With PBE+D3(BJ), we obtain for MoReSe4 (space group Cm, no. 8) an average layer spacing d_avg of 6.386 Å.

Calculations on HfSnSe2Te2 (space group Pm, no. 6) with r2SCAN+D3(BJ) yield an average layer spacing d_avg of 6.616 Å.

Calculations on HfSSe (space group P21/m) with PBE+D3(BJ) yield an average layer spacing d_avg of 5.956 Å.

Calculations on BiSbSe3 (space group C2/m, no. 12) with PBE+D3(BJ) yield an average layer spacing d_avg of 9.148 Å.

With PBE+D3(BJ), we obtain for WSTe (space group Pm, no. 6) an average layer spacing d_avg of 6.567 Å.

Calculations on BiSbTe3 (space group Cm, no. 8) with PBE+D3(BJ) yield an average layer spacing d_avg of 10.03 Å.

Calculations on TiSnS2Se2 (space group P2/m) with PBE+D3(BJ) yield an average layer spacing d_avg of 5.783 Å.

Calculations on BiSbS3 (space group C2/m, no. 12) with PBE+D3(BJ) yield an average layer spacing d_avg of 8.885 Å.

With PBE+D3(BJ), we obtain for WAsBr (space group Pm, no. 6) an average layer spacing d_avg of 6.191 Å.

With PBE+D3(BJ), we obtain for Ga2SeS (space group C2/m, no. 12) an average layer spacing d_avg of 7.889 Å.

With PBE+D3(BJ), we obtain for VPtSe2Te2 (space group Cm) an average layer spacing d_avg of 5.679 Å.

With PBE+D3(BJ), we obtain for HfSnS4 (space group C2/m, no. 12) an average layer spacing d_avg of 5.794 Å.